Calculated properties

MgAl2 (Cmcm); PBEsol; N(E) within ~0.4 eV of E<sub>F</sub> 0.404 states/eV per atom
Sn<sub>3</sub>CGe<sub>2</sub> (P3m1); LDA; cell volume per atom 23 A^3/atom
Y2Ni3AsCl (R3m); MACE-MPA-0 (machine-learned potential); cell volume per atom 18 A^3/atom
Ir3Ge7-type trimolybdenum heptaantimonide, +1% uniaxial strain along [111]; TPSS; N(E) within ~0.4 eV of E<sub>F</sub> 0.835 states/eV per atom
Fe<sub>2</sub>CoCu intermetallic (P2/m); PBEsol; magnetization M 1.7 μ_B/atom
ErYGaCd intermetallic (F-43m); PBEsol; heat of formation -0.5 eV atom⁻¹
GeTe (germanium(II) telluride), sheet; PBE; orientationally averaged effective hole mass (harmonic average) 0.146 m_0
tantalum niobium germanide (Ta<sub>3</sub>Nb<sub>3</sub>Ge<sub>2</sub>) (R32), +1.5% uniaxial strain along [0001], other dimensions held; PBEsol; nearest-neighbor distance averaged over all atoms 2.642 Å; minimum distance from Nb to its nearest neighbors 2.568 Å; maximum distance from Nb to its first-shell neighbors 3.174 Å
Cu<sub>2</sub>AuIn intermetallic (F-43m); PBEsol (remark: without LO-TO splitting); highest-frequency Γ mode without LO–TO splitting 167 cm-1
LuRbAsI (R3m), at 1 GPa; PBEsol (remark: without LO-TO splitting); highest-frequency Γ mode without LO–TO splitting 175 cm-1
SnGeSi2O8 (Cmm2); PBE; cell volume per atom 10 A^3/atom
molybdenum vanadium sulfide (MoVS<sub>4</sub>) (P-6m2); rev-vdW-DF2; cell volume per atom 17 A^3/atom
half-Heusler BiNiLu; HSE06 (remark: doubtful: the run may have ended in a false, metastable or unconverged electronic or spin state); calculated electronic band gap 0.3 eV
monoclinic indium digermanate; r2SCAN; calculated electronic band gap 2.4 eV; vs observed: band gap = 4.43 eV
ScAlN2 (P-3m1), -0.75% biaxial strain in the (0001) plane; PBEsol; min. optical phonon freq. at Γ (imag. as negative) 127.0 cm-1
stannite-type copper zinc tin selenide, -3% uniaxial strain along [001], other dimensions held; LDA; calculated electronic band gap 0.0 eV; vs observed: unstrained Cu2ZnSnSe4 (kesterite, I-4): band gap = 1.0 eV (approximate value)
PtCuAl<sub>4</sub> intermetallic (Cmmm), at 3 GPa; r2SCAN; length of lattice vector a 5.680 Å; b-axis lattice constant 8.308 Å; cell parameter along the c axis 4.152 Å; density 6.214 g/cm3; nearest-neighbor distance averaged over all atoms 2.502 Å; minimum distance from Pt to its nearest neighbors 2.516 Å
lanthanum tantalum telluride (LaTaTe) (P4/nmm), at 8 GPa; PBE; cell volume per atom 26 A^3/atom
As<sub>2</sub>STe<sub>2</sub>, sheet; PBE (remark: without LO-TO splitting); highest-frequency Γ mode without LO–TO splitting 247 cm-1
NbWMo2S8 (Pmm2); PBE+D3(BJ); maximum distance from S to its first-shell neighbors 2.444 Å
Pb<sub>2</sub>SeTe (P3m1); PBE; min. optical phonon freq. at Γ (imag. as negative) 29.57 cm-1
PtGe (platinum monogermanide) (F-43m); PBEsol; N(E) within ~0.2 eV of E<sub>F</sub> 0.424 states/eV per atom; mean Fermi speed 9.416 10⁵ m/s
lithium tantalum niobium oxide (Li<sub>2</sub>TaNbO<sub>6</sub>) (C2/c); LDA (remark: doubtful: it includes the strain energy of another functional's geometry); relative energy vs. C2 ordering -0.459 meV/atom
SiGe (P6<sub>3</sub>/mmc); LDA; N(E) within ~0.2 eV of E<sub>F</sub> 0.365 states/eV per atom; mean Fermi speed 11.11 10⁵ m/s; Voigt–Reuss–Hill shear modulus 29.29 GPa; VRH-averaged elastic modulus E 78.76 GPa; E − E(P3m1) 264.3 meV/atom